Computed values

We ran r²SCANh on SrNbO2N in I212121 and found that its ΔHf is -2.54 eV per atom. When K4BeP2 in R-3m is calculated with GGA-PBE, the ΔHf is -0.40 eV per atom. When 2H-NbSe₂ is calculated with r²SCAN+rVV10, the ΔHf is -1.01 eV per atom. When Pb₃(PO₄)₂ in C2 is calculated with GGA-PBE, the ΔHf is -1.87 eV per atom. Measurements on Pb3(PO4)2 (C2/c) find a formation enthalpy of -620.3 kcal/mol (single crystal, 298 K). We ran r²SCAN+rVV10 on PbHfO3 in Pnma and found that its ΔHf is -2.75 eV per atom. When LiBF₄ in P4/n is calculated with r²SCAN+rVV10, the ΔHf is -3.14 eV per atom. Measurements on LiBF4 (P3121) find a formation enthalpy of -1838.4 kJ/mol, or -3.1756 eV/atom (298 K). We ran r2SCAN meta-GGA on Sr3LaP3 in R3c and found that its ΔHf is -1.45 eV per atom. We ran r2SCAN meta-GGA on CsNa5S3 in Amm2 and found that its ΔHf is -1.17 eV per atom. We ran r2SCAN meta-GGA on Ir₂P₃H₉ in R32 and found that its ΔHf is -0.15 eV per atom. When La4Ni3O10 in I4/mmm is calculated with r²SCAN+U, the ΔHf is -2.71 eV per atom. When CuMn2Ge2O6(OH)4 in P21/c is calculated with r2SCAN meta-GGA, the ΔHf is -1.49 eV per atom. When Co₂TeSe₃ in P2₁ is calculated with r2SCAN meta-GGA, the ΔHf is -0.26 eV per atom. When Pa₃Co₃Sb₄ in I-43d is calculated with r²SCAN+rVV10, the ΔHf is -0.68 eV per atom. We ran GGA-PBE on LaCrSb2 in P4/nmm and found that its ΔHf is -0.59 eV per atom. We ran GGA-PBE on CrAsTe in P2₁3 and found that its ΔHf is -0.14 eV per atom. When PtAgIn3Al in P4/nmm is calculated with r2SCAN meta-GGA, the ΔHf is -0.40 eV per atom. We ran r2SCAN meta-GGA on KBr3 in P4/mmm and found that its ΔHf is -0.99 eV per atom. When BaTi₂Se₄ in P-1 is calculated with r2SCAN meta-GGA, the ΔHf is -1.64 eV per atom. We ran GGA-PBE on CeOsSi₃ in I4mm and found that its ΔHf is -0.64 eV per atom. When Ta3VTe2 in Pmma (no spin) is calculated with r²SCAN+rVV10, the ΔHf is -0.19 eV per atom. We ran HSE06+D3 on CaBiO2Cl in Cmcm and found that its ΔHf is -2.14 eV per atom. When TlFeSe2 in C2/m is calculated with GGA-PBE, the ΔHf is -0.37 eV per atom. We ran r2SCAN meta-GGA on B₉O in C2/m and found that its ΔHf is -0.50 eV per atom. When YPd₂ in Imma is calculated with GGA-PBE, the ΔHf is -0.77 eV per atom. We ran r2SCAN meta-GGA on IrS₂ in C2/m and found that its ΔHf is -0.47 eV per atom. In the lab, IrS2 (Pnma) shows a formation enthalpy of -133.1 kJ/mol (298.15 K). We ran r2SCAN meta-GGA on BaSn₂S₄ in C2 and found that its ΔHf is -1.04 eV per atom. When BaNiGe in Pnma is calculated with GGA-PBE, the ΔHf is -0.51 eV per atom. We ran GGA-PBEsol on Rb₂PdSe₂S₄ in P4₂/m and found that its ΔHf is -0.54 eV per atom. When Lu₂NbO₅(OH) in P1 is calculated with r2SCAN meta-GGA, the ΔHf is -3.15 eV per atom. When La2Fe3Co4 in R-3m is calculated with GGA-PBE, the ΔHf is 0.03 eV per atom. When Rb₂MgZnP₂ in Pmmn is calculated with GGA-PBE, the ΔHf is -0.46 eV per atom. When PbS in Cmcm is calculated with r2SCAN meta-GGA, the ΔHf is -0.64 eV per atom. Experimentally, PbS (galena, Fm-3m) has a formation enthalpy of -0.509 eV/atom (298.15 K).